Simulation summary

Formula, Case, Functional, Remark, Result
amorphous InGaZnO₄ with 6.9 OH/nm², "reaction O-H* + O-SiH2(NEt2)* → (O)2SiH2* + HNEt2 (later ligand exchange; following O-H* + SiH2(NEt2)2 → O-SiH2(NEt2)* + HNEt2; the grafted Si is bonded to one O of the surface), in-plane supercell area 1.16 nm²", RPBE//r2SCAN+rVV10, not checked against measurements; one patch of a glass that a learned potential made, reaction energy to the separated products at the best site found -0.67 eV
"F-covered α-cristobalite SiO₂(101), 4.9 F per nm²", "ligand transfer F* + AlCl(CH3)2 → Cl* + AlF(CH3)2, which hands Cl to a top Si atom (originally bonded to 3 O and 1 F), 1.63 nm² slab cell", RPBE//r2SCAN+rVV10, not checked against measurements; the by-product is still bonded, "energy of reaction from the isolated reactants to the adsorbed products, without desorption 1.04 eV; ΔE_des of the gaseous product -0.73 eV"